Calculated properties

BaKSb (space group No. 216); DFT (PBEsol); volume: 44.6 Å³ per atom